| compound | case | method | remark | result |
|---|---|---|---|---|
| silicon (100) surface in the 2×1 reconstruction with one fluorine atom at each end of every dimer | etch step (*Si)2SnF2 + HF(g) → (*Si)SnF3 + *SiH (HF breaking the Sn-Si back bond; once the site has reacted with 1 F2; Sn in place of the reacting Si atom), simulation cell of 1.18 nm² | r2SCAN+rVV10 | not checked against measurements | reactant adsorption energy (negative if bound) -0.47 eV; ΔE_rxn from isolated reactants to product -0.19 eV |
| α-cristobalite SiO2(101) with 4.9 single silanols per nm² | etch step (*CH2)SiF2(CH3) + H2O(g) → *CH3 + SiF2(CH3)(OH)(g) (H2O breaking the last Si-C back bond), 1.63 nm² cell | r2SCAN+rVV10 | not checked against measurements | reactant adsorption energy (negative if bound) -0.70 eV; relative energy of the separated products (separated reactants = 0) -0.70 eV; energy of reaction for the most favourable site examined, with reactants and products at infinite separation -0.77 eV; ΔE (separated reactants → adsorbed products) -1.17 eV; desorption energy E_des of the volatile product 0.47 eV |